Q: What does HSE03 give for a substitutional tungsten impurity at the niobium site (WNb) in NbPt$_6$In (#123) (substituted fraction x = 1/4)?
A: The DOS within ~0.4 eV of E$_F$ is 0.362 states/eV per atom.

Q: What does MACE-MPA-0 (machine-learned potential) give for Ti$_3$IrCo$_2$ (#123) (remark: doubtful: it relaxed to a cell whose proportions differ from the given one's by over 8%)?
A: The min. optical phonon freq. at Γ (imag. as negative) is 78.04 cm^-1.

Q: What does HSE06 give for hR24-WB$_3$?
A: The DOS within ~0.2 eV of E$_F$ is 0.073 states/eV per atom.

Task: estimate the HSE06+D3 result for CaB2N3H13 (P21/c) (remark: doubtful: two programs disagree under rVV10).
Answer: b 6.942 Å and unit-cell parameter c 10.01 Å

Task: estimate the sX-LDA result for Sn$_3$PbO$_8$ (#6).
Answer: calculated energy gap 1.64 eV

Q: What does r2SCAN+rVV10 give for Pt$_6$Ni$_2$Al(100) (#12) (8.1 Å thick layer)?
A: The E$_{vac}$ − E$_F$ is 4.85 eV.

Q: What does HSE06 give for the (0001) surface of Fe6Co (R-3m) (17.0 Å film) (remark: doubtful: it includes the strain energy of another functional's geometry)?
A: The surface energy per unit area is 2.56 J/m^2.

Q: What does PBEsol+D3(BJ) give for a substitutional antimony impurity at the germanium site (SbGe) (site 2 of 2) in SnGe$_3$O$_8$ (#5) (substituted fraction x = 1/6) (remark: doubtful: it includes the strain energy of another functional's geometry)?
A: The substitution energy is 2.07 eV.

Task: estimate the r2SCAN result for Sc$_3$NiZn$_2$(010) (#65) (20.6 Å thick layer).
Answer: DOS within ~0.2 eV of E$_F$ 0.734 states/eV per atom

Task: estimate the r2SCAN result for a substitutional indium impurity at the gallium site (InGa) in WNi$_6$Ga (#123) (substituted fraction x = 1/4).
Answer: DOS within ~0.4 eV of E$_F$ 0.712 states/eV per atom

Task: estimate the MS1 result for PbSn$_4$S$_5$ (#79).
Answer: hole effective mass (harmonic mean over directions) 0.362 mₑ

Q: What does HSE12s+SOC give for LaCoC(010) (#14) (9.3 Å thick layer)?
A: The DOS within ~0.2 eV of E$_F$ is 0.233 states/eV per atom.

Q: What does r2SCAN+D3(BJ) give for a substitutional selenium impurity at the tellurium site (SeTe) (site 2 of 2) in mitrofanovite Pt$_3$Te$_4$ (#166) (substituted fraction x = 1/16)?
A: The substitution energy is 0.11 eV.

Task: estimate the LDA result for RuIr$_4$(100) (#87) (6.0 Å thick layer).
Answer: E$_{vac}$ − E$_F$ 5.42 eV

Task: estimate the N12 result for the (110) surface of Bi3SbS6 (Cmc21) (8.5 Å film).
Answer: calculated minimum vertical band gap 1.686 eV

Task: estimate the r2SCAN+D3(BJ) result for a substitutional iodine impurity at the bromine site (IBr) in AuSe$_6$Br$_2$ (#2) (substituted fraction x = 1/6).
Answer: substitution energy 0.17 eV